With DFT-PBEsol, we obtain for tetragonal intermetallic MgHfBi (P4/nmm, #129) a bulk modulus B0 of 69 GPa.
Calculations on cubic BaSnO₃ (Pm3̄m, #221) with DFT-HSE06 yield a bulk modulus B0 of 157 GPa. In experiments on BaSnO3 (Pm-3m), the bulk modulus is 146 GPa (cubic, ceramic).
Calculations on monoclinic Cd3 Hg1 Mg1 Se1 Te4 (Cm, #8) with DFT-HSE06 yield a bulk modulus B0 of 41 GPa.
With MACE-MPA-0 (machine-learned potential), we obtain for Sn8Bi2AsP3 (Pm) (remark: doubtful: it relaxed to a cell whose proportions differ from the given one's by over 8%) a bulk modulus B0 of 43 GPa.
With DFT-PBEsol, we obtain for tetragonal Cl1 H1 Yb1 (P4/nmm, #129) a bulk modulus B0 of 53 GPa.
With MACE-MPA-0 (machine-learned potential), we obtain for KYSiSe3S (P21) a bulk modulus B0 of 21 GPa.
Calculations on Sc3In2Ga2N7 (R3m) with PET-MAD-S 1.6 (machine-learned potential) yield a bulk modulus B0 of 214 GPa.
Calculations on rhombohedral intermetallic FeCo₂Ni₂ (R3̄m, #166) with DFT-r2SCAN yield a bulk modulus B0 of 212 GPa.
With DFT-r2SCAN, we obtain for monoclinic Bi1 In1 Pd2 Sb1 (C2/m, #12) a bulk modulus B0 of 90 GPa.
Calculations on monoclinic As2 In2 O1 Rb2 (C2/m, #12) with DFT-PBEsol yield a bulk modulus B0 of 28 GPa.
Calculations on tetragonal intermetallic Sc₃Ru₂Cu (P4/mmm, #123) with DFT-PBEsol yield a bulk modulus B0 of 130 GPa.
Calculations on rhombohedral intermetallic Ti₃W₄ (R3̄m, #166) with DFT-PBEsol yield a bulk modulus B0 of 221 GPa.
With EAM (force field), we obtain for tetragonal intermetallic Co₄Pd₄PtNi₄ (I4/m, #87) a bulk modulus B0 of 178 GPa.
With rigid-ion Morse (force field), we obtain for ZnTiO3 (Cmc21) (remark: doubtful: it relaxed to a cell whose proportions differ from the given one's by over 8%) a bulk modulus B0 of 180 GPa.
Calculations on orthorhombic intermetallic SrPdGa₄ (Cmcm, #63) with DFT-HSE06 yield a bulk modulus B0 of 62 GPa.
Calculations on cubic intermetallic CuSnBi (F4̄3m, #216) with DFT-r2SCAN yield a bulk modulus B0 of 67 GPa.
Calculations on SnGe4Si (Cm) with DFT-PBEsol yield a bulk modulus B0 of 64 GPa.
Calculations on tetragonal intermetallic MoPt₄ (I4/m, #87) with MEAM (force field) yield a bulk modulus B0 of 271 GPa.
Calculations on trigonal intermetallic HfTaNb (P3m1, #156) with PET-OMAD-S (machine-learned potential) yield a bulk modulus B0 of 133 GPa.
With MACE-MPA-0 (machine-learned potential), we obtain for monoclinic intermetallic La₂Rh₂In₃ (C2/m, #12) a bulk modulus B0 of 71 GPa.
With DFT-PBEsol, we obtain for monoclinic As3 Ba2 Ge2 P1 (C2, #5) a bulk modulus B0 of 45 GPa.
With PET-OMAD-S (machine-learned potential), we obtain for tetragonal intermetallic Pt₄PdCu₄ (I4/mmm, #139) a bulk modulus B0 of 209 GPa.
Calculations on orthorhombic intermetallic RuSnPb (Ima2, #46) with DFT-r2SCAN yield a bulk modulus B0 of 115 GPa.
With DFT-r2SCAN, we obtain for Y2Ir6B (Fm-3m) a bulk modulus B0 of 239 GPa.